Task: estimate the HLE17 result for AlIrPdZr(110) surface (No. 216) (4.5 Å thin film).
Answer: DOS within ~0.2 eV of EF 0.582 states/eV per atom

Task: estimate the rVV10 result for an isolated sheet of GeTaTe4 (No. 36) (2-layer slab).
Answer: DOS within ~0.2 eV of EF 0.491 states/eV per atom

Q: What does SOGGA give for Ge3Ni2Zr(101) surface (No. 139) (7.7 Å thin film)?
A: The DOS within ~0.2 eV of EF is 0.664 states/eV per atom.

Task: estimate the HSE result for BCo2Fe(010) surface (No. 62) (6.5 Å thin film).
Answer: DOS within ~0.2 eV of EF 0.257 states/eV per atom, spin polarization ratio near the Fermi energy -7.47 % and max. atomic spin moment ms 3.016 μ_B

Task: estimate the GGA-PBEsol result for CuSiY(11-20) surface (No. 187) (4.1 Å thin film).
Answer: DOS within ~0.2 eV of EF 0.895 states/eV per atom

Task: estimate the GGA-PBEsol result for CoTa5 (No. 12).
Answer: DOS within ~0.2 eV of EF 0.710 states/eV per atom, arithmetic mean of the Voigt and Reuss shear moduli 76.82 GPa, Young's modulus E in the Hill approximation 206.2 GPa, ν (Hill average) 0.342, aggregate compressional wave velocity VP 4.437 km s⁻¹ and transverse elastic wave velocity in the polycrystal 2.173 km s⁻¹

Q: What does GGA-PBEsol give for ScPdGa (P-6m2)?
A: The DOS within ~0.2 eV of EF is 0.588 states/eV per atom, the Fermi-surface average of vF is 4.422 10⁵ m/s, the arithmetic mean of the Voigt and Reuss shear moduli is 42.16 GPa, the Young's modulus E in the Hill approximation is 112.4 GPa, the elastic stiffness c11 is 219.1 GPa and the elastic stiffness c12 is 131.2 GPa.

Q: What does r²SCAN give for the (010) surface of NbWMo2 (Immm) (9.0 Å film)?
A: The DOS within ~0.2 eV of EF is 0.674 states/eV per atom.

Q: What does LDA give for Ag2CoCu3(10-10) surface (No. 164) (9.2 Å thin film)?
A: The DOS within ~0.2 eV of EF is 0.599 states/eV per atom, the spin polarization ratio near the Fermi energy is -46.75 % and the max. atomic spin moment ms is 1.551 μ_B.

Q: What does r²SCAN+SOC give for the (100) surface of MoAs2 (Cmc21) (9.7 Å film)?
A: The DOS within ~0.2 eV of EF is 0.676 states/eV per atom.

Q: What does r²SCAN+rVV10 give for AlCo3Zr2(10-10) surface (No. 194) (8.7 Å thin film)?
A: The DOS within ~0.2 eV of EF is 1.004 states/eV per atom.

Task: estimate the r²SCAN result for GaLaRh(100) surface (No. 129) (4.3 Å thin film).
Answer: DOS within ~0.2 eV of EF 0.957 states/eV per atom

Q: What does HSE give for the (11-20) surface of Nb2VWC3 (R3m) (6.1 Å film)?
A: The DOS within ~0.2 eV of EF is 0.343 states/eV per atom.

Q: What does GGA-PBEsol give for FeGaPt3 (No. 15)?
A: The DOS within ~0.2 eV of EF is 0.553 states/eV per atom, the spin polarization ratio near the Fermi energy is -25.19 % and the max. atomic spin moment ms is 3.047 μ_B.

Q: What does mBEEF give for a slab model of the (10-10) surface of AuScSn (film thickness ~8 Å, plane indexed on the ordered lattice, Ag replacing the outermost Au atoms)?
A: The DOS within ~0.2 eV of EF is 0.619 states/eV per atom.

Task: estimate the LDA result for the (11-20) surface of BaPd2Ga (P63/mmc) (8.8 Å film).
Answer: DOS within ~0.2 eV of EF 0.516 states/eV per atom

Q: What does LDA give for Al2WZn (No. 119)?
A: The DOS within ~0.2 eV of EF is 0.145 states/eV per atom.

Q: What does HSE12s+SOC give for Ca3CuPd(010) surface (No. 11) (8.3 Å thin film)?
A: The DOS within ~0.2 eV of EF is 0.504 states/eV per atom.

Q: What does r²SCAN give for a slab model of the (100) surface of AuPdSb2Sn6 (film thickness ~12 Å, plane indexed on the ordered lattice, Bi replacing the outermost Sn atoms)?
A: The DOS within ~0.2 eV of EF is 0.449 states/eV per atom.

Q: What does GGA-PBEsol give for a slab model of the (110) surface of Ge3Ti2Zn (film thickness ~8 Å, plane indexed on the ordered lattice, Hf replacing the outermost Ti atoms)?
A: The DOS within ~0.2 eV of EF is 0.505 states/eV per atom.

Task: estimate the r²SCAN result for HfNbO8Ti2(100) surface (No. 65) (9.9 Å thin film).
Answer: DOS within ~0.2 eV of EF 0.205 states/eV per atom, spin polarization ratio near the Fermi energy 95.73 % and max. atomic spin moment ms 0.517 μ_B

Q: What does LDA give for a slab model of the (010) surface of Co3O6Rb (ca. 13 Å thick, in the ordered crystal's own setting)?
A: The DOS within ~0.2 eV of EF is 0.577 states/eV per atom, the spin polarization ratio near the Fermi energy is -59.75 % and the max. atomic spin moment ms is 1.857 μ_B.

Q: What does GGA-PBEsol give for L21 Cu2ErIn?
A: The DOS within ~0.2 eV of EF is 2.020 states/eV per atom, the Fermi-surface average of vF is 1.480 10⁵ m/s, the spin polarization ratio near the Fermi energy is -78.90 % and the max. atomic spin moment ms is 2.606 μ_B.

Task: estimate the PBEsol+D4 result for AmP (No. 225).
Answer: DOS within ~0.2 eV of EF 1.564 states/eV per atom, Fermi-surface average of vF 1.653 10⁵ m/s, spin polarization ratio near the Fermi energy 97.26 % and max. atomic spin moment ms 5.688 μ_B

Q: What does GGA-PBEsol give for the (110) surface of Ti3Ni2 (P4/mmm) (6.3 Å film) (remark: doubtful)?
A: The DOS within ~0.2 eV of EF is 1.377 states/eV per atom.

Q: What does GGA-PBEsol give for the (110) surface of Y5RhAu4 (P4/mmm) (10.0 Å film) (remark: doubtful)?
A: The DOS within ~0.2 eV of EF is 0.742 states/eV per atom.

Q: What does GGA-PBEsol give for a slab model of the (11-20) surface of Al2MgPt4Y (ca. 9 Å thick, in the ordered crystal's own setting)?
A: The DOS within ~0.2 eV of EF is 0.446 states/eV per atom.

Task: estimate the HISS result for CNTaW(11-20) surface (No. 187) (7.3 Å thin film).
Answer: DOS within ~0.2 eV of EF 0.384 states/eV per atom

Task: estimate the GGA-PBEsol result for the (110) surface of Ti4CuZn (P4/mmm) (4.1 Å film).
Answer: DOS within ~0.2 eV of EF 1.529 states/eV per atom

Task: estimate the LDA result for As2SiTi3Zr3(10-10) surface (No. 189) (17.9 Å thin film).
Answer: DOS within ~0.2 eV of EF 0.711 states/eV per atom

Task: estimate the GGA-PBEsol result for the (001) surface of ZrIr2 (I41/amd) (6.2 Å film).
Answer: DOS within ~0.2 eV of EF 1.110 states/eV per atom

Q: What does GGA-PBEsol give for BaIn2Ir (No. 160)?
A: The DOS within ~0.2 eV of EF is 0.590 states/eV per atom, the Fermi-surface average of vF is 4.033 10⁵ m/s, the arithmetic mean of the Voigt and Reuss shear moduli is 22.47 GPa, the Young's modulus E in the Hill approximation is 59.60 GPa, the elastic stiffness c11 is 112.6 GPa and the elastic stiffness c12 is 66.41 GPa.